GFN1-xTB (tight binding) run on PbSi5C6 (P-4m2) finished: calculated direct gap E_g,dir = 1.959 eV
rVV10 run on InAl2Co4Ge (Pmmm) finished: N(E) within ~0.4 eV of E_F = 0.529 states/eV per atom, degree of spin polarisation around E_F = 19.40 %, max. atomic spin moment m_s = 0.622 Bohr magnetons
LDA run on Ag2Au3 (C2/m), -2.4% (001) biaxial strain finished: N(E) within ~0.2 eV of E_F = 0.274 states/eV per atom
PBEsol run on Ag3Ti5 (P-4m2) finished: shear sound speed (polycrystalline) = 2.726 km/s, Debye temperature Θ_D from the average sound velocity = 358.3 K
PBEsol run on Ta2NbWRu2 (Cmmm), -3% uniaxial strain along [001] finished: lowest optical-branch frequency at the BZ center (negative for an imaginary mode) = 101.2 cm^-1
PBEsol run on AlPd2V (Fm-3m), lattice parameters set to VNi2Al values finished: N(E) within ~0.2 eV of E_F = 1.004 states/eV per atom, average band velocity magnitude at E_F = 2.774 10⁵ m/s, max. atomic spin moment m_s = 0.000 Bohr magnetons
PET-OMAD-S (machine-learned potential) run on KSrMg4 (F-43m) finished: V/N = 31.5 Å3/atom
PBEsol run on RhNaS2 (P-3m1) finished: effective mass of electrons = 0.36 m₀
LDA run on AsTe2 (C2/m), +4.5% shear strain between [001] and [010] finished: lowest optical-branch frequency at the BZ center (negative for an imaginary mode) = 46.75 cm^-1
PET-OMat-S+D3(BJ) (machine-learned potential) run on IrNaSe2 (R-3m) finished: arithmetic mean of the Voigt and Reuss shear moduli = 37.07 GPa, VRH Young's modulus = 94.11 GPa, elastic stiffness c11 = 167.5 GPa, elastic stiffness c12 = 52.79 GPa, elastic stiffness c13 = 40.28 GPa, elastic stiffness c33 = 70.27 GPa
OFR2 run on VNbCSn (P-3m1) (remark: doubtful: it includes the strain energy of another functional's geometry) finished: enthalpy of formation = -0.46 eV per atom
PBEsol run on Ga3AlP2Sb2 (P3m1), on the lattice of Ga3AlAs2Sb2 finished: calculated bandgap = 0.00 eV
r²SCAN+D3(BJ) run on K2AsBr5 (C2), lattice parameters set to K2SbBr5 values finished: average ε_∞ = 2.793, n_avg (long-wavelength limit, mean over directions) = 1.671
SevenNet-0 (machine-learned potential) run on Ta2HfC3 (Immm) finished: V/N = 11.6 Å3/atom
vdW-DF-cx run on ZnNi2V (P4/mmm), lattice parameters set to VRu2Zn values finished: calculated bandgap = 0.00 eV
r2SCAN run on inverse perovskite SnSr3O, -2.4% (001) biaxial strain finished: V/N = 26.3 Å3/atom